Simulation summary

[r2SCAN with HSE06 band edges] Ag3PSe4 (Pmn2_1), point defect Sr_Ag, Wyck. 2a, frac. coords. 0 0.16 0, most defect-favoring growth limit: formation energy with Fermi level at valence band top (charge +1) = 0.61 eV, formation energy with Fermi level at valence band top (charge 0) = 1.95 eV, formation energy with Fermi level at valence band top (charge -1) = 2.91 eV
[HSE06] trizirconium tetranitride (001) (Pnma), top layer N, then N, Zr and Zr, from the bulk band edges: ionization energy = 6.0 eV
[HSE06] Ba13Sn8Si6As22 (I-42m), P on Si's site, site 4d at 0 0.5 0.25 (remark: further charges may be stable): transition level above valence band (+1/-1) = 1.10 eV, transition level below conduction band (+1/-1) = 0.08 eV
[r2SCAN with HSE06 band edges] hexagonal magnesium boronitride, point defect O_N, 2c site (1/3, 2/3, 0.25): transition level below conduction band (+1/0) = 0.07 eV
[r2SCAN] BT4 (001) (Pmmn), top layer 2 O, then O, from the bulk band edges: ionization energy = 7.5 eV
[r2SCAN with HSE06 band edges] SrCuSbOSe2 (P2_1/m), point defect V_Se, Wyck. 2e, frac. coords 0.12 0.25 0.86, defect's lowest-energy growth limit (remark: further charges may be stable): formation energy with Fermi level at valence band top (charge +2) = 0.10 eV, formation energy with Fermi level at valence band top (charge +1) = 1.22 eV, formation energy with Fermi level at valence band top (charge 0) = 1.94 eV
[HSE06] gamma-TeO2 (P212121), S on O's site, site 4a at 0.17 0.25 0.22: transition level above valence band (+3/+2) = 1.06 eV, transition level below conduction band (+3/+2) = 3.18 eV, transition level above valence band (+2/0) = 1.47 eV, transition level below conduction band (+2/0) = 2.77 eV
[r2SCAN+rVV10 with HSE06 band edges] 2H-tungsten(IV) selenide, point defect Mn_W: transition level above valence band (+1/0) = 0.20 eV, transition level below conduction band (+1/0) = 1.30 eV, transition level above valence band (0/-1) = 0.92 eV, transition level below conduction band (0/-1) = 0.59 eV, transition level above valence band (-1/-2) = 1.39 eV, transition level below conduction band (-1/-2) = 0.12 eV
[r2SCAN] barite-type barium selenate (210), top layer O, then O and 2 O, from the bulk band edges: electron affinity = 3.2 eV
[r2SCAN] cadmoindite (cadmium thioindate), (310) face, top layer a half layer of InS2, then S: filled surface states above valence top = 0.62 eV, tensile surface stress averaged over directions = 0.6 N/m
[HSE06] orthorhombic lead(II) zirconate, point defect Tl_Pb, 4h position, fractional coordinates 0.19, 0.12, 0.5: transition level above valence band (+1/-1) = 1.04 eV, transition level below conduction band (+1/-1) = 2.85 eV
[r2SCAN with HSE06 band edges] calcium-ferrite-type CaCo2O4, point defect La_Ca (remark: further charges may be stable): transition level above valence band (+1/0) = 2.51 eV, transition level below conduction band (+1/0) = 1.05 eV
[r2SCAN with HSE06 band edges] diopside (CaMgSi2O6) (C2/c), Si vacancy: unpaired electrons (charge +2) = 0.00, unpaired electrons (charge +1) = 1, unpaired electrons (charge 0) = 2, unpaired electrons (charge -1) = 1, unpaired electrons (charge -2) = 0.00, unpaired electrons (charge -3) = 1
[HSE06] ZnZrNb2O8 (zinc zirconium niobium oxide) (P2), point defect Nd_Zn (remark: further charges may be stable; 4f levels left out): transition level above valence band (+1/0) = 4.20 eV, transition level below conduction band (+1/0) = 0.65 eV
[r2SCAN+rVV10] Nb0.75Mo0.25Se2 (P6_3/mmc), random-alloy phase: formation energy = -0.9 eV per atom
[r2SCAN] Fe13Ge3 (Pm-3m), (110) surface, ending in Fe7Ge over Fe6Ge2 and, on the other side, ending in Fe6Ge2 over Fe7Ge: mean surface energy = 1.95 J/m², mean tensile surface stress averaged over directions = 1.7 N/m